DFT-r2SCAN predicts that Sc₂InO (Cmcm) has a Λ50 at room temperature (phonon BTE, r2SCAN) of 25.5 nm and a 4-phonon to total scattering rate ratio for heat-carrying modes (phonon BTE, r2SCAN, 300 K) of 11.1 %.
r²SCAN+rVV10 predicts that silicon monoselenide (Pnma) has a G of 18 GPa and a tensile modulus of 42 GPa.